Computed values

According to optB88-vdW, substitutional yttrium on the tantalum site (Y(Ta)) in TaSn3SSe7 in P3m1 (1 out of 4) has a density of states within about 0.4 eV of the Fermi level of 0.161 states/eV per atom.